crystal & symmetry & experimental value & functional & result \\
\hline
Ba$_3$Au$_2$P$_4$ & #12 & - & r2SCAN+rVV10 & states at Fermi level with spin-orbit coupling 0.35 per eV per atom \\
Rb$_2$PtH$_4$ & #136 & - & HSE & calculated least direct gap 4.45 eV; calculated band gap with spin-orbit coupling 4.14 eV; calculated least direct gap with spin-orbit coupling 4.15 eV \\
RbIO$_2$Cl$_2$ & #63 & - & r2SCAN+rVV10 shifted to the HSE06 gap & refractive index at 589 nm (along a) 2.16; refractive index at 589 nm (along b) 1.65; refractive index at 589 nm (along c) 1.79 \\
AuNb(PO$_4$)$_2$ & #12 & - & r²SCAN & mean Bader charge (Au) 0.56 e; mean Bader charge (Nb) 3.04 e; mean Bader charge (P) 3.91 e; mean Bader charge (O) -1.43 e \\
ordered ZrSe$_{0.5}$S$_{1.5}$ & #12 & - & r2SCAN+rVV10 & electron mass within layers 0.45 m_e; electron density of states mass 1.2 m_e; effective density of conduction states at 300 K 3.5e+19 per cm³; distance to the next conduction band 0.27 eV; hole mass 0.66 m_e; hole mass within layers 0.62 m_e \\
C$_3$H$_5$N$_4$NaO$_6$ & #14 & - & r2SCAN+rVV10 & field gradient Vzz (Na) 0.70 ×10²¹ V/m²; field gradient's asymmetry (Na) 0.70; quadrupole coupling size (Na) 1.77 MHz; highest NQR line (Na) 0.953 MHz \\
Hf4WIn3 & P4/mmm & - & r²SCAN & volume 20.9 Å³/atom \\
Rb$_2$K$_2$PdO$_4$ & #12 & - & r²SCAN & mean electron effective mass 18.00 m_e \\
Sr$_3$Ru$_2$Ge$_7$ & #65 & - & r²SCAN & mean Bader charge (Sr) 1.35 e; mean Bader charge (Ru) -0.75 e; mean Bader charge (Ge) -0.36 e \\
SrGeV$_2$O$_8$ & #12 & - & r²SCAN & mean electron effective mass 3.30 m_e \\
Au$_2$AgGe & #225 & - & r²SCAN & interband ε2 (3 eV) 13; interband ε2 (5 eV) 6.9 \\
Ti$_2$FeIr$_9$ & #123 & - & r2SCAN with spin–orbit coupling & magnetic anisotropy constant -4.79 MJ/m³; magnetic anisotropy energy -5.1 meV per magnetic atom; spin magnetisation 0.22 T \\
Na$_3$AlCr$_2$Se$_6$ & #12 & - & r²SCAN & nearest neighbours (Al–Se) 2.57 Å; nearest neighbours (Cr–Se) 2.57 Å; nearest neighbours (Na–Se) 2.96 Å \\
SrPdZrTe$_3$ & #11 & - & r2SCAN+rVV10 & electrons per atom (filled shells, Pd 4d) 9.4; band centre from the Fermi level (filled shells, Pd 4d) -2.85 eV; electrons per atom (filled shells, Zr 4d) 2.9; band centre from the Fermi level (filled shells, Zr 4d) -3.09 eV; electrons per atom (filled shells, Te 5s) 1.8; band centre from the Fermi level (filled shells, Te 5s) -11.75 eV \\
CdBiSb & #5 & - & r2SCAN+rVV10 & formation energy 0.05 eV/atom \\
ZrNi4Ir & F-43m & - & r²SCAN & mean Bader basin volume (Zr) 11.9 Å³; mean Bader basin volume (Ni) 11.1 Å³; mean Bader basin volume (Ir) 19.1 Å³ \\
V$_2$WCr & #123 & - & r²SCAN & mean Bader charge (V) 0.60 e; mean Bader charge (W) -0.88 e; mean Bader charge (Cr) -0.31 e \\
Cs2CeScSe4 & P-3m1 & - & r2SCAN+rVV10 & field gradient Vzz (Cs) -15.5 ×10²¹ V/m²; field gradient's asymmetry (Cs) 0.00; quadrupole coupling size (Cs) 1.28 MHz; highest NQR line (Cs) 0.275 MHz; field gradient Vzz (Sc) 1.22 ×10²¹ V/m²; field gradient's asymmetry (Sc) 0.00 \\
SrHfO$_3$ & #148 & SrHfO3 (orthorhombic perovskite, Pnma): longitudinal speed of sound 6118 m/s (ceramic, 298 K, 91% dense, ultrasonic pulse-echo), transverse speed of sound 3531 m/s, or 3.531 km/s (ceramic, 298 K, 91% dense, ultrasonic pulse-echo), Debye temperature 490 K (ceramic, from elastic constants, 91% dense, ultrasonic pulse-echo) & r²SCAN & bulk over shear modulus 2.36; longitudinal sound speed 5.33 km/s; transverse sound speed 2.78 km/s; mean sound speed 3.11 km/s; Debye temperature 377 K; minimum lattice thermal conductivity 1.0 W/(m K) \\
Hf$_2$WZn & #123 & - & r²SCAN & interband ε2 (0.5 eV) 60; interband ε2 (0.75 eV) 39; interband ε2 (1 eV) 18; interband ε2 (1.25 eV) 15; interband ε2 (1.5 eV) 16; interband ε2 (2 eV) 15 \\
K3ReO2(CN)4 & P-1 & - & r2SCAN shifted to the HSE06 gap & onset of direct absorption at 1 per μm 5.15 eV; calculated onset above band gap 1.21 eV; onset of direct absorption at 10 per μm 5.18 eV; direct absorption at 589 nm 0.00 per μm; efficiency of an ideal solar cell 0.5 μm thick by direct absorption 0.0 % \\
BaLa2H8 & Immm & - & HSE & calculated band gap 2.34 eV \\
La4IrZn & F-43m & - & r²SCAN & volume 29.3 Å³/atom \\
Tl2CuHgBr6 & C2/m & - & r2SCAN+U+rVV10 & sizes of spin moments (with spin-orbit coupling, Cu) 0.44 μB \\
Rb$_2$Tl$_2$PoO$_6$ & #12 & - & r2SCAN shifted to the HSE06 gap & refractive index at 589 nm (perpendicular to the ab plane) 2.03; refractive index at 589 nm (along a) 2.32; refractive index at 589 nm (along b) 2.35 \\
NaTl$_2$PuI$_6$ & #146 & - & r2SCAN+U & magnetisation 0.13 T \\
AgMn$_2$InTe$_4$ & #121 & - & r2SCAN+rVV10 & electrons per atom (filled shells, Ag 4d) 9.9; band centre from the valence band top (filled shells, Ag 4d) -3.43 eV; electrons per atom (filled shells, Mn 3d) 5.4; band centre from the valence band top (filled shells, Mn 3d) -2.85 eV; electrons per atom (filled shells, In 5s) 1.1; band centre from the valence band top (filled shells, In 5s) -5.97 eV \\
GeWO$_4$ & #15 & - & r2SCAN+U & elastic constant (C11) 214 GPa; elastic constant (C12) 34.1 GPa; elastic constant (C13) 101 GPa; elastic constant (C22) 72.4 GPa; elastic constant (C23) 56.9 GPa; elastic constant (C33) 206 GPa \\
Mg4IrPt2 & R-3m & - & r²SCAN & absorption of a small sphere in water (400 to 700 nm) 22 μm²/μm³; absorption of a small sphere in water (700 to 1350 nm) 4.3 μm²/μm³ \\
C$_{17}$H$_9$Cl$_2$NO$_3$Zn & #2 & - & r2SCAN+rVV10 & electron density of states mass 6.0 m_e; effective density of conduction states at 300 K 3.7e+20 per cm³; distance to the next conduction band 0.16 eV; hole mass 4.6 m_e; hole density of states mass 4.3 m_e; effective density of valence states at 300 K 2.2e+20 per cm³ \\
ordered Hf$_{0.5}$Ti$_{1.5}$SnC & #156 & - & r²SCAN & interband ε2 (3 eV) 15; interband ε2 (5 eV) 13 \\
Ag$_4$Zn$_3$Al & #123 & - & r²SCAN & states at the Fermi level 0.22 per eV per atom \\